| formula | symmetry | system | theory | remark | result |
|---|---|---|---|---|---|
| intermetallic SrSn5 | P6/mmm | with the lattice vectors of SrIn5 | HSE | - | lowest q = 0 optical phonon frequency ν_opt (minus sign if imaginary) -26.10 cm-1 |
| awaruite (Ni3Fe) | - | ε_biax = +1.2% in the (001) plane | EAM (force field) | - | strain energy per atom 1.403 meV per atom; mean biaxial stress (tension positive) 1.608 GPa |
| NaLiSn2Cl6 | R3 | - | HSE | without LO-TO splitting | maximum zone-center phonon frequency (no LO-TO splitting) 276 cm-1 |
| SrVZnF6 (strontium vanadium zinc fluoride) | P312 | - | WC | - | largest local magnetic moment (spin contribution) 2.685 Bohr magnetons |